DFT results

Si, substitutional zinc, charge -1, spin 1/2, about Cs symmetry, nucleus: Si with 4 Si at 2.36 to 2.37 Å, 3.81 Å from the atom with the most spin, mean of 2 alike by DD-PBE0 on HSE06 geometries => N↑ − N↓ in the atom's Voronoi cell 0.032 electrons